First-principles data

Within HSE06+D3, In7GaTe3Se5 in P3m1, no. 156 (3 GPa) is found to have a relative volume variation of -9.779 %.

Within HSE06+D3, rhombohedral S (1 GPa) is found to have a relative volume variation of -10.91 %.